Compound & Space group & Method & Result & expt. \\
\hline
majindeite (Mo$_{3}$Mg$_{2}$O$_{8}$) & - & r2SCAN & volumetric mass density 5.42 g/cm^3; energy relative to the most stable decomposition products -57 meV per atom; cohesive energy 5.74 eV/atom & - \\
RbI & P6$_{3}$/mmc & r2SCAN+rVV10 & volumetric mass density 3.62 g/cm^3; cohesive energy 2.83 eV/atom & RbI (Fm-3m): cohesive energy = 515 kJ/mol (heats of formation); RbI (cubic, Fm-3m): density = 3.55 g/cm³ (298 K) \\
Sc$_{2}$YGe & I$\bar{4}$ & r2SCAN & computed band-gap energy 0.00 eV & - \\
Pb$_{2}$AuCs$_{3}$Ge$_{2}$ & Pmmn & r2SCAN+rVV10 & net magnetization 0.00 Bohr magnetons per atom & - \\
PbPtTh & F$\bar{4}$3m & r2SCAN & net magnetization 0.00 Bohr magnetons per atom & - \\
AlAsO$_{3}$ & P6$_{3}$22 & r2SCAN+rVV10 & G 37 GPa; tensile modulus 92 GPa & - \\
MnLaBaO$_{4}$ & P4/nmm & r2SCAN+U+rVV10 & formation enthalpy -3.01 eV/atom & - \\
BiAgOS & P4/nmm & HSE06+D3 & atomic volume 16.9 Å^3/atom & - \\